The initial uptake of trihydrido(trimethylamine)aluminium with no inhibitor on bare Cu(111) surface relative to amorphous SiO₂ with 4.1 OH nm⁻² (precursor supplied at 10 Pa) was studied in transition-state theory on optB88-vdW//r²SCAN+rVV10 (no better than guessing on published processes) (remark: r2SCAN+rVV10 missed its lab check on sticking probabilities; first steps on ideal surfaces, not a film's selectivity; one patch of a glass that a learned potential made; the slab has a lower form; this approach missed its lab check on selectivity; uptake on Cu(111) may be too high), where its log10 of the uptake rate on Cu(111) over that on SiO2 (150 °C) equals 0.0, its log10 of the uptake rate on Cu(111) over that on SiO2 (250 °C) equals 0.0 and its log10 of the uptake rate on Cu(111) over that on SiO2 (350 °C) equals 0.0.